Q: What does PBEsol + Landauer transport give for the bcc Mo Σ17(530)/[001] symmetric tilt GB with Mn solute atoms (substituting for Mo, 1.15 solute atoms per nm²) (remark: the same calculation in r2SCAN missed its lab check on pure metals' clean boundaries; what a magnetic solute adds depends strongly on the functional; the functionals differ on the solute's moment; may not be converged)?
A: The specific resistance for spin-up electrons is 1.57 fΩ m² and the RA_↓ is 1.54 fΩ m².

Task: estimate the r2SCAN + Landauer transport result for Ru at the Σ17 (410)[001] symmetric tilt grain boundary in fcc Cu (substituting for Cu, 1.26 solute atoms per nm²) (remark: this method missed its lab check on pure metals' clean boundaries; what a magnetic solute adds depends strongly on the functional; the functionals differ on the solute's moment; may not be converged).
Answer: specific resistance for spin-up electrons 0.365 fΩ m² and RA_↓ 0.654 fΩ m²